Simulation summary

KAgMgF4 in No. 107 by HSE06 → calculated energy band gap 4.65 eV
KCoCrSe3 in No. 11 by r2SCAN → occupation n_3p per K atom 6.0, DOS-weighted average of E − E_VBM over occupied K 3p states -14.34 eV, occupation n_3d per Co atom 7.5, DOS-weighted average of E − E_VBM over occupied Co 3d states -2.69 eV, occupation n_3d per Cr atom 4.7, DOS-weighted average of E − E_VBM over occupied Cr 3d states -2.23 eV